Computed values

At the r2SCAN level, an O atom (bonded to 3 In and 1 Zn; 3.00 Å from the defect) at an O vacancy (charge +2; the missing O was bonded to 1 In, 1 Ga and 1 Zn; nearest metals Zn at 2.1 Å, In at 2.5 Å, Ga at 3.0 Å, Ga at 3.1 Å and Ga at 3.5 Å) in amorphous InGaZnO4 (cooled at 270 K/ps) (remark: not checked against measurements; a learned potential made the glass; without the cell's charged background, about 0.2 eV higher per unit of positive charge; with the core hole its sign may differ) shows an initial-state O 1s binding-energy shift (relative to its element's mean in the defect-free film) of 0.26 eV and an initial-state O 1s binding-energy shift (relative to the same atom without the defect) of 0.46 eV.
At the r2SCAN level, an O atom (neighbours In at 2.11 Å (which has 5 O), In at 2.22 Å (6 O), In at 2.23 Å (6 O), In at 2.26 Å (6 O)) in In2O3 with an amorphous structure (quenched sample no. 1, free of defects) (remark: not checked against measurements; a learned potential made the glass) shows an initial-state O 1s binding-energy shift (relative to its element's mean in the defect-free film) of -0.01 eV.